Simulation summary

Calculations on Au2AgCa3 in Cmmm with r²SCAN yield an electrons per atom (filled shells, Ag 4d) of 9.9, a band centre from the Fermi level (filled shells, Ag 4d) of -5.10 eV, an electrons per atom (filled shells, Au 5d) of 9.9 and a band centre from the Fermi level (filled shells, Au 5d) of -4.72 eV.

Calculations on Ga2InPt8 in C2/m with r²SCAN yield a theoretical band gap with spin-orbit coupling of 0.00 eV.

With r²SCAN, we obtain for IrY2B10 in Pbam an elastic constant (C44) of 68.0 GPa, an elastic constant (C55) of 70.1 GPa and an elastic constant (C66) of 220 GPa.

With r²SCAN, we obtain for Ga3InSr3 in C2/m a states at the Fermi level of 0.55 per eV per atom.

Calculations on SnInPd6 in P4/mmm with r²SCAN yield an absorption of a small sphere in water (400 to 700 nm) of 14 μm²/μm³ and an absorption of a small sphere in water (700 to 1350 nm) of 3.4 μm²/μm³.

Calculations on PaLaGe2O8 in I-4m2 with r2SCAN shifted to the HSE06 gap yield an onset of direct absorption at 1 per μm of 4.68 eV, a theoretical onset above band gap of 0.07 eV, an onset of direct absorption at 10 per μm of 4.74 eV, a direct absorption at 589 nm of 0.00 per μm and an efficiency of an ideal solar cell 0.5 μm thick by direct absorption of 0.0 %.

With r²SCAN, we obtain for Au2MgSrSi2 in P-3m1 a volume of 20.3 Å³ per atom.

Calculations on GaRh4Ti3 in Pmma with r²SCAN yield an absorption of a small sphere in water (400 to 700 nm) of 9.3 μm²/μm³ and an absorption of a small sphere in water (700 to 1350 nm) of 5.5 μm²/μm³.

With r2SCAN+rVV10, we obtain for Cu2Ba2S3 in C2/m a mean Bader charge (Ba) of 1.44 e, a mean Bader charge (Cu) of 0.37 e and a mean Bader charge (S) of -1.21 e.

With r²SCAN, we obtain for CuPd2Ge in Cmcm a width of hyperbolic range of 0.00 eV and a mean interband ε2 from 800 to 2500 nm of 27.

With r²SCAN, we obtain for Rh6TiMg5 in Cmmm a resistivity times mean free path along worst axis of 11.8 ×10⁻¹⁶ Ω m².

With r²SCAN, we obtain for Zn7V3O19SH3 in P6_3mc a quadrupole coupling size (H) of 0.283 MHz, a highest NQR line (H) of 0.212 MHz, a field gradient Vzz (S) of -3.31 ×10²¹ V/m², a field gradient's asymmetry (S) of 0.00, a quadrupole coupling size (S) of 5.56 MHz and a highest NQR line (S) of 2.78 MHz.

Calculations on Ti8Se3 in C2/m with r²SCAN yield a log moment slope with log volume of 5.95 and a hydrostatic bulk modulus of 124 GPa.

Calculations on Pr2MgGe2 in P4/mbm with r²SCAN yield a permittivity at 633 nm (ε1) of 12 and a permittivity at 633 nm (ε2) of 19.

With r²SCAN, we obtain for Ni2Fe3 in P4/mmm an interband ε2 (0.5 eV) of 33, an interband ε2 (0.75 eV) of 9.8, an interband ε2 (1 eV) of 12, an interband ε2 (1.25 eV) of 18, an interband ε2 (1.5 eV) of 25 and an interband ε2 (2 eV) of 27.

Calculations on GaZnPdRh in F-43m with r²SCAN yield a reflectance (450 nm) of 41 %, a reflectance (550 nm) of 49 %, a reflectance (633 nm) of 50 % and a reflectance (650 nm) of 49 %.